Simulation summary

| Compound | Space group | System | Method | Remark | Result | experiment |
|---|---|---|---|---|---|---|
| Al2CuRh | #123 | - | BEEF-vdW | - | lowest q = 0 optical phonon frequency ν_opt (minus sign if imaginary) 122.7 cm⁻¹ | - |
| W3TiHf2C2 | #156 | - | SCAN+rVV10 | - | mean density of states in a window of roughly ±0.2 eV centred on E_F 0.879 states/eV per atom | - |
| Zn2BeMgTe4 | #156 | - | PBEsol | - | conduction-band effective mass 0.13 m0 | - |
| silicon dioxide | #182 | - | SCAN | - | conduction-band effective mass 0.58 m0 | SiO2 (amorphous): electron mass 0.5 m_e (film, tunnelling effective mass, thermally grown thin oxide, Fowler-Nordheim tunnelling) |
| Ru2YGeC | #63 | - | PBEsol | - | a-axis lattice constant 3.840 Å; length of lattice vector b 11.03 Å; unit cell dimension c 7.208 Å; density 8.174 g/cm3; mean nearest-neighbor separation 2.138 Å | - |
| ordered Na0.5Li0.5ScS2 | #156 | - | MN15-L | - | conduction-band effective mass 0.91 m0 | - |
| Pd5Fe2 | #15 | -2.4% uniaxial strain along [010] | PBEsol | - | maximum first-shell bond length around palladium 2.952 Å; mean ε_trans 0.913 % | - |
| VNbO5 | #129 | - | r2SCAN | doubtful | conduction-band effective mass 0.98 m0 | - |
| ordered Cd0.6Hg0.4S | #44 | - | BEEF-vdW | - | conduction-band effective mass 0.06 m0 | - |
| Sn2BiKO6 | #146 | - | MACE-MPA-0 (machine-learned potential) | - | lowest q = 0 optical phonon frequency ν_opt (minus sign if imaginary) 107.0 cm⁻¹ | - |
| Sn2Ga3 | #166 | - | PBEsol | - | mean density of states in a window of roughly ±0.2 eV centred on E_F 0.435 states/eV per atom | - |
| HgCrTe4 | #10 | - | MACE-MPA-0 (machine-learned potential) | - | Γ-point frequency of the computational cell's topmost phonon branch 209.1 cm⁻¹ | - |